Simulation summary

DFT (r2SCAN) predicts that a neutral vacancy on the cadmium sublattice (site 6 of 6) in ordered Cd$_{0.75}$Hg$_{0.25}$S in P1, triclinic (simulation box of 32 atoms) has a mean outward shift of the defect site's first shell of neighbours of -0.087 Å and a largest shift of a host atom of 0.165 Å.

DFT (r2SCAN) predicts that a neutral vacancy on the gallium sublattice (next to 4 Ga, 2 Hf and 6 Ti) in Ga$_{6}$Ti$_{5}$Hf in Immm, orthorhombic (simulation box of 36 atoms) has a mean outward shift of the defect site's first shell of neighbours of -0.014 Å and a largest shift of a host atom of 0.058 Å.

hybrid DFT (HSE06) gives a neutral iodine antisite on the germanium site in RbGeBr$_{2}$I in P2$_{1}$/m, monoclinic (simulation box of 30 atoms) a mean outward shift of the defect site's first shell of neighbours of 0.188 Å and a largest shift of a host atom of 2.054 Å.

DFT (r2SCAN) gives a neutral vacancy on the palladium sublattice (4-fold site) in CuPd$_{5}$Se$_{8}$ in I$\bar{4}$m2, tetragonal (simulation box of 28 atoms) a mean outward shift of the defect site's first shell of neighbours of 0.001 Å and a largest shift of a host atom of 0.024 Å.

DFT (r2SCAN) predicts that a neutral indium antisite on the silver site in In$_{2}$AgSr in Cmcm, orthorhombic (simulation box of 32 atoms) has a mean outward shift of the defect site's first shell of neighbours of 0.097 Å and a largest shift of a host atom of 0.145 Å.

r²SCAN+rVV10 predicts that a neutral vacancy on the palladium sublattice (site 2 of 2) in ordered PdSe$_{0.5}$S$_{1.5}$ in Pc, monoclinic (simulation box of 24 atoms) has a mean outward shift of the defect site's first shell of neighbours of 0.060 Å and a largest shift of a host atom of 0.247 Å.

DFT (r2SCAN) gives a neutral vacancy on the yttrium sublattice (site 2 of 2) in ZrY$_{2}$CaP$_{4}$ in P2/m, monoclinic (simulation box of 32 atoms) a mean outward shift of the defect site's first shell of neighbours of -0.032 Å and a largest shift of a host atom of 0.087 Å.

r²SCAN+D3(BJ) gives a neutral vacancy on the tellurium sublattice (site 1 of 3) in TiHf$_{2}$Se$_{3}$Te$_{3}$ in P3m1, trigonal (simulation box of 36 atoms) a mean outward shift of the defect site's first shell of neighbours of -0.023 Å and a largest shift of a host atom of 0.046 Å.

DFT (r2SCAN) gives a neutral aluminum antisite on the gallium site (next to 3 P and 1 Sb) in Al$_{2}$Ga$_{4}$P$_{3}$Sb$_{3}$ in Pm, monoclinic (simulation box of 24 atoms) a mean outward shift of the defect site's first shell of neighbours of -0.004 Å and a largest shift of a host atom of 0.016 Å.

DFT (r2SCAN) gives a neutral vacancy on the zirconium sublattice in B2 ZrZn (simulation box of 32 atoms) a mean outward shift of the defect site's first shell of neighbours of -0.081 Å and a largest shift of a host atom of 0.081 Å.

DFT (r2SCAN) predicts that a neutral vacancy on the sulfur sublattice (2-fold site) in Bi$_{2}$S$_{3}$ in P$\bar{1}$, triclinic (simulation box of 30 atoms) has a mean outward shift of the defect site's first shell of neighbours of -0.242 Å and a largest shift of a host atom of 0.337 Å.

DFT (r2SCAN) predicts that a neutral Ir vacancy in IrBiTe in P213 (48-atom cell) has a mean outward shift of the defect site's first shell of neighbours of 0.001 Å and a largest shift of a host atom of 0.061 Å.